Task: estimate the PET-OMat-S (machine-learned potential) result for a neutral Ti vacancy in BaTiO3 (Pmm2, orthorhombic) (biaxially strained by +1.5% in the (100) plane, supercell of 30 atoms, pure-element chemical potentials).
Answer: energy of formation 13.74 eV

Task: estimate the GGA-PBE result for ordered Ta0.75Nb0.25C (Pm-3m, cubic) (remark: doubtful).
Answer: electronic density of states near the Fermi level (within about 0.4 eV) 0.325 states/eV per atom

Q: What does PW91 give for a neutral W vacancy (site 2 of 3) in ordered W0.75Mo0.25O3 (P4mm, tetragonal) (32-atom simulation cell) (remark: doubtful: the moment doesn't fit the electron count, so bands are partly filled on this k-mesh)?
A: The calculated E_gap (HOMO-LUMO) is 0.000 eV.

Task: estimate the RPBE result for GeS2O6 (P21/c, monoclinic) (remark: doubtful: it includes the strain energy of another functional's geometry).
Answer: E_f -0.97 eV per atom

Task: estimate the MEAM (force field) result for Mg5Al3 (Amm2, orthorhombic).
Answer: volume per atom 20.7 Å³ per atom

Q: What does GGA-PBE give for a neutral Mn vacancy (site 1 of 2) in Mn3O4 (I41/amd, tetragonal) (28-atom supercell, O-rich conditions) (remark: not the ground state)?
A: The energy of formation is -2.02 eV.

Q: What does r²SCAN give for a (110) film of ZrSiO4 (about 9 Å thick)?
A: The valence band maximum below the vacuum level is 8.19 eV.

Task: estimate the vdW-DF-cx result for HfTe2 (P-3m1, trigonal) (remark: doubtful: it includes the strain energy of another functional's geometry).
Answer: E_f -0.82 eV per atom

Task: estimate the r2SCAN+rVV10 result for a neutral Te-on-W antisite in TaWS3Te (P3m1) (24-atom cell, from the pure elements).
Answer: energy of formation 4.47 eV

Q: What does r²SCAN give for a (110)-oriented tetragonal AgGaS2 surface (6.0 Å thick layer)?
A: The nearest-neighbor distance averaged over all atoms is 2.283 Å, the distance between the top and bottom atomic planes of the slab is 4.867 Å and the smallest interatomic separation is 2.160 Å.

Task: estimate the LDA result for W substituting for Nb in ordered TiTa0.5Nb0.5Ru2 (R-3m, rhombohedral) (1/4 substitution) (remark: doubtful: it includes the strain energy of another functional's geometry).
Answer: substitution energy 1.12 eV

Task: estimate the PET-OMat-S (machine-learned potential) result for MnVCS (P3m1).
Answer: VRH shear modulus G 84.71 GPa, modulus of elasticity (Hill average) 218.9 GPa, elastic modulus C11 313.8 GPa, elastic modulus C12 84.79 GPa, elastic modulus C13 110.1 GPa and elastic modulus C33 349.3 GPa

Q: What does GGA-PBEsol give for Na3AsS4 (P-421c)?
A: The bulk elastic modulus is 25 GPa.

Task: estimate the GGA-PBEsol result for a (11-20)-oriented ordered Sc0.5In0.5N surface (P3m1, trigonal) (5.3 Å thick layer).
Answer: EA 3.55 eV

Q: What does GGA-PBEsol give for V2AlC MAX phase?
A: The unit cell dimension a is 2.880 Å, the cell parameter along the c axis is 13.03 Å, the ρ is 4.999 g/cm³, the nearest-neighbor distance averaged over all atoms is 2.178 Å and the smallest interatomic separation is 1.999 Å.
In the lab, it shows a = 2.913, c = 13.14 Å (H phase (Cr2AlC type)) and a density of 4.87 g/cm³ (theoretical density from lattice parameters).

Q: What does r²SCAN give for a (001)-oriented PtCu2Al2 surface (C2/m, monoclinic) (8.9 Å thick layer)?
A: The E_surf is 1.63 J m-2.

Task: estimate the GGA-PBEsol result for Bi substituting for Pb in Ti4HgPbC2 (P-6m2, hexagonal) (1/4 substitution).
Answer: unit cell dimension a 3.146 Å, cell parameter along the c axis 13.82 Å, mean distance between the dopant and its 12 nearest neighbours 3.074 Å and relative change in volume per atom 0.216 %

Q: What does r²SCAN give for a (10-10)-oriented Sn3SeTe2 surface (P-3m1, trigonal) (7.6 Å thick layer) (remark: doubtful: it includes the strain energy of another functional's geometry)?
A: The E_surf is 0.23 J m-2.

Q: What does GGA-PBEsol give for RuCoSi2 (P21, monoclinic)?
A: The unit cell dimension a is 4.561 Å, the unit-cell parameter b is 4.560 Å, the cell parameter along the c axis is 4.567 Å, the ρ is 7.559 g/cm³, the nearest-neighbor distance averaged over all atoms is 2.324 Å and the lattice angle β of the conventional cell is 90.20 deg.

Q: What does GGA-PBE give for Ge substituting for Al (site 1 of 6) in ordered Ga0.25Al0.75As (Pm, monoclinic) (Ge doping level: 16.7%)?
A: The unit cell dimension a is 7.070 Å, the unit-cell parameter b is 4.092 Å, the cell parameter along the c axis is 13.51 Å, the mean distance between the dopant and its 4 nearest neighbours is 2.539 Å and the relative change in volume per atom is 1.809 %.

Task: estimate the GGA-PBE result for neutral F in an interstitial position in Cu2O (Pn-3m, cubic) (24-atom simulation cell) (remark: doubtful: the moment doesn't fit the electron count, so bands are partly filled on this k-mesh).
Answer: total magnetic moment per cell 0.713 μB and maximum local spin moment 0.087 μB

Task: estimate the r²SCAN result for a sheet of WMoSe4 (Pmma) (2 layers).
Answer: harmonic mean of the directional hole effective masses 1.184 mₑ

Q: What does GGA-PBEsol give for Ge5Sn (P3m1)?
A: The electronic density of states near the Fermi level (within about 0.4 eV) is 0.084 states/eV per atom.

Q: What does SevenNet-l3i5 (machine-learned potential) give for LaLuY2O6 (Pm, monoclinic)?
A: The VRH shear modulus G is 39.73 GPa, the modulus of elasticity (Hill average) is 108.0 GPa, the highest Γ-point phonon frequency of the simulation cell is 569.9 cm^-1, the ΔH_mix relative to LaYO3 (P2/m) and LuYO3 (P2/m) is 5.281 meV per atom, the Hill-averaged Poisson ratio is 0.360 and the polycrystalline longitudinal elastic wave velocity vl is 5.159 km s⁻¹.